Calculated properties

MACE-MPA-0 (machine-learned potential) run on InGaAl4As6 (P3m1), neutral Al-on-As antisite (site 2 of 6), 48-atom cell, from the pure elements finished: energy of formation = 2.47 eV
PET-OMat-S (machine-learned potential) run on TaW6Mo (#123), point defect Mo_W^{0} (site 3 of 3), 32-atom cell, from the pure elements finished: energy of formation = -0.06 eV
optB88-vdW run on ordered CdS0.4Se0.6 (#119), point defect Cd_i^{0}, 30-atom cell, from the pure elements (remark: doubtful: it includes the strain energy of another functional's geometry) finished: energy of formation = 2.13 eV
PBEsol run on TiMnIr2Co2Al2 (#115), point defect Ti_Al^{0} (site 2 of 2), 32-atom cell, from the pure elements finished: energy of formation = 0.52 eV
r2SCAN+D3(BJ) run on Na2In2SiS6 (Cc), neutral In-on-Na antisite (5-fold site), 44-atom cell, from the pure elements (remark: doubtful: it includes the strain energy of another functional's geometry) finished: energy of formation = 2.24 eV
MACE-MPA-0 (machine-learned potential) run on ZrRhPdAl (#119), point defect Zr_Rh^{0}, 32-atom cell, from the pure elements finished: energy of formation = 2.26 eV
PET-OMAD-S (machine-learned potential) run on V5Ga3 (#119), point defect v_V^{0} (next to 6 Ga and 6 V), 32-atom cell, V-rich finished: energy of formation = 1.50 eV
vdW-DF2 run on IrAgBi2O8 (P2/m), neutral O vacancy (site 2 of 3), 24-atom cell, from the pure elements finished: energy of formation = 1.14 eV
r2SCAN run on Sr2AuBi (#123), point defect V_Au^{0}, 32-atom cell, from the pure elements finished: energy of formation = 0.72 eV
MACE-MPA-0 (machine-learned potential) run on ordered Ba0.5Sr2.5Mg2 (#123), point defect V_Sr^{0} (site 1 of 3), 40-atom cell, from the pure elements finished: energy of formation = 1.42 eV
PBEsol run on HfTi2VSi8 (P1), neutral Ti vacancy (site 2 of 2), 36-atom cell, from the pure elements finished: energy of formation = 2.41 eV
HSE06 run on Ba3HfFe2O9 (#164), point defect V_O^{0} (next to 2 Fe), 30-atom cell, from the pure elements (remark: doubtful: it includes the strain energy of another functional's geometry) finished: energy of formation = -0.23 eV
HSE06 run on SrSbAsO6 (#149), point defect H_i^{0}, 27-atom cell, from the pure elements finished: energy of formation = 1.25 eV
LDA run on GaAl5P6 (#115), point defect V_P^{0} (site 2 of 3), 48-atom cell, from the pure elements (remark: doubtful: it includes the strain energy of another functional's geometry) finished: energy of formation = 4.27 eV
MACE-MPA-0 (machine-learned potential) run on YPd3Se4 (#223), point defect V_Pd^{0}, 32-atom cell, from the pure elements finished: energy of formation = 0.70 eV
PBEsol run on Cu3ZnTe4 (#215), point defect O_i^{0}, 32-atom cell, from the pure elements (remark: doubtful) finished: energy of formation = -0.50 eV